| Crystal | Space group | System | Method | Result |
|---|---|---|---|---|
| Zn5Au3La | Cmcm | - | r²SCAN | density 10.28 g/cm³; energy above competing phases 46 meV/atom; cohesive energy 2.82 eV/atom; states at Fermi level 0.36 per eV per atom |
| MoKO2 | R-3m | - | r2SCAN+U | density 5.03 g/cm³; energy above competing phases 5 meV/atom |
| LaYMgO4 | P21/c | - | r²SCAN | density 5.30 g/cm³; energy above competing phases 108 meV/atom; cohesive energy 6.46 eV/atom |
| Mn3BaSe4 | P3_121 | - | r²SCAN | density 4.23 g/cm³; energy above competing phases 96 meV/atom; cohesive energy 3.95 eV/atom |
| TeSO | P1 | - | r2SCAN+rVV10 | density 4.39 g/cm³; energy above competing phases 60 meV/atom; cohesive energy 3.35 eV/atom; states at Fermi level 0.06 per eV per atom |
| PdRh3Fe8 | Immm | - | r²SCAN | density 9.20 g/cm³; energy above competing phases 38 meV/atom; cohesive energy 4.95 eV/atom; states at Fermi level 0.55 per eV per atom |
| V2PdMgO6 | C2/m | - | r2SCAN+U | density 3.97 g/cm³; energy above competing phases 146 meV/atom |
| Ir27Ni18PaTh8 | Amm2 | - | r²SCAN | density 16.05 g/cm³; energy above competing phases 18 meV/atom; cohesive energy 6.67 eV/atom; states at Fermi level 0.67 per eV per atom |
| SnPdFe2 | P3m1 | - | r²SCAN | density 8.83 g/cm³; energy above competing phases 59 meV/atom; cohesive energy 4.37 eV/atom; states at Fermi level 0.47 per eV per atom |
| PtSc3C4 | Immm | - | r²SCAN | density 6.67 g/cm³; energy above competing phases 71 meV/atom; cohesive energy 6.60 eV/atom; states at Fermi level 0.17 per eV per atom |
| TaHf2MgN5 | P1 | non-spin-polarized | r²SCAN | density 9.46 g/cm³; cohesive energy 6.72 eV/atom |
| InNiCr2 | F-43m | - | r²SCAN | density 7.72 g/cm³; energy above competing phases 206 meV/atom; cohesive energy 3.41 eV/atom; states at Fermi level 0.58 per eV per atom |
| HfMnBi2S6 | C2/m | - | r²SCAN | density 6.29 g/cm³; energy above competing phases 30 meV/atom; cohesive energy 4.14 eV/atom |
| MgBiF6 | Fm-3m | - | r²SCAN | density 4.17 g/cm³; cohesive energy 3.90 eV/atom |
| Zn3O2Se | P2_1 | non-spin-polarized | r2SCAN+rVV10 | density 5.56 g/cm³; cohesive energy 3.54 eV/atom |
| AlNbTi2 | Cmcm | - | r²SCAN | density 5.34 g/cm³; cohesive energy 5.15 eV/atom; states at Fermi level 0.706 per eV per atom |
| CuYLa2O5 | P2_1/m | - | r²SCAN | density 5.79 g/cm³; energy above competing phases 50 meV/atom; cohesive energy 6.51 eV/atom |
| RhCo2Si | F-43m | - | r²SCAN | density 8.81 g/cm³; energy above competing phases 121 meV/atom; cohesive energy 5.21 eV/atom; states at Fermi level 0.70 per eV per atom |
| Ag2Sr2O3 | P-1 | - | r²SCAN | density 5.62 g/cm³; energy above competing phases 184 meV/atom; cohesive energy 4.18 eV/atom |
| TiAu2Cu2O4 | P2/m | - | r2SCAN+U | density 9.32 g/cm³; energy above competing phases 149 meV/atom; states at Fermi level 0.27 per eV per atom |
| GaKH4 | Pnma | - | r²SCAN | density 2.11 g/cm³; cohesive energy 2.43 eV/atom |
| Bi2Ge2O7 | Ima2 | no spin | r²SCAN | density 8.36 g/cm³; cohesive energy 4.49 eV/atom |
| Cu5OsTi16Te2 | P1 | - | HSE06+D3 | density 7.01 g/cm³; energy above competing phases 51 meV/atom |
| AuCuNiSe | Immm | non-spin-polarized | r2SCAN+rVV10 | density 11.15 g/cm³; cohesive energy 4.03 eV/atom; states at Fermi level 0.435 per eV per atom |
| Mg2BPN4 | I-4 | - | r²SCAN | density 3.33 g/cm³; energy above competing phases 147 meV/atom; cohesive energy 5.06 eV/atom |
| MgCN2 | Cmcm | no spin | r2SCAN+rVV10 | density 2.18 g/cm³; cohesive energy 5.52 eV/atom |
| AlBe9Fe6Nb3Sc5 | R3m | - | PBEsol | density 5.30 g/cm³; energy above competing phases 76 meV/atom; states at Fermi level 0.69 per eV per atom |
| LiBa2AlB2F14 | R3 | - | r²SCAN | density 3.75 g/cm³; energy above competing phases 8 meV/atom; cohesive energy 5.36 eV/atom |
| AlAgMn2 | Fm-3m | - | r²SCAN | density 6.39 g/cm³; energy above competing phases 139 meV/atom; cohesive energy 3.26 eV/atom; states at Fermi level 0.39 per eV per atom |
| In3Ge2 | P-3m1 | - | r²SCAN | density 6.12 g/cm³; cohesive energy 2.94 eV/atom; states at Fermi level 0.34 per eV per atom |
| ZnRhYSi | Pnma | - | r²SCAN | density 6.87 g/cm³; energy above competing phases 105 meV/atom; cohesive energy 4.74 eV/atom; states at Fermi level 0.43 per eV per atom |
| AlIn2AsP2 | P1 | - | r2SCAN+rVV10 | density 4.46 g/cm³; energy above competing phases 19 meV/atom; cohesive energy 3.66 eV/atom |